Calculated properties

| crystal | symmetry | functional | result |
|---|---|---|---|
| BaSrPtGe | R3m | r2SCAN+rVV10 | bulk modulus B_0 23 GPa |
| Nb2RhSi2 | C2/m | DFT-r2SCAN | Nb-4d N(E_F) per eV per Nb atom 0.59; Rh-4d N(E_F) per eV per Rh atom 0.35; Si-3p N(E_F) per eV per Si atom 0.081 |